Within HSE06 hybrid DFT, CrGaNa₂F₈ (Cmmm) is found to have a largest sphere-integrated Cr moment magnitude of 2.39 μB.

Within HSE06 hybrid DFT, Na₂Co₂(C₂O₄)₃·2H₂O (P2₁/c) is found to have a largest sphere-integrated Co moment magnitude of 2.63 μB.

CoTi₃V₂P₆O₂₄ (P1) was studied in HSE06 hybrid DFT, where its largest sphere-integrated Co moment magnitude equals 2.62 μB and its largest sphere-integrated V moment magnitude equals 2.32 μB.

Bi2MgRhO6 (P21/c) was studied in HSE06 hybrid DFT, where its largest sphere-integrated Rh moment magnitude equals 0.51 μB and its largest sphere-integrated O moment magnitude equals 0.12 μB.

CaBa₂SbO₆ (R3̄) was studied in HSE06 hybrid DFT, where its largest sphere-integrated O moment magnitude equals 0.17 μB.

Within HSE06 hybrid DFT, CrNa₅Br₈ (Cmmm) is found to have a largest sphere-integrated Cr moment magnitude of 2.96 μB.

Within HSE06 hybrid DFT, TcLi₃H₇ (P1) is found to have a largest sphere-integrated Tc moment magnitude of 0.31 μB.

Within HSE06 hybrid DFT, Ga₃SnB₄O₁₂ (R32) is found to have a largest sphere-integrated Sn moment magnitude of 0.23 μB.

Y2CrTiO6 (P21/c) was studied in HSE06 hybrid DFT, where its largest sphere-integrated Cr moment magnitude equals 2.42 μB and its largest sphere-integrated Ti moment magnitude equals 0.65 μB.

Within HSE06 hybrid DFT, IrZrSr₂O₆ (I4/m) is found to have a largest sphere-integrated Ir moment magnitude of 0.51 μB.

NiYCaSe₃ (C2/m) was studied in HSE06 hybrid DFT, where its largest sphere-integrated Ni moment magnitude equals 0.93 μB.

Sn₂CrSr₃O₉ (C2/m) was studied in HSE06 hybrid DFT, where its largest sphere-integrated Cr moment magnitude equals 1.68 μB.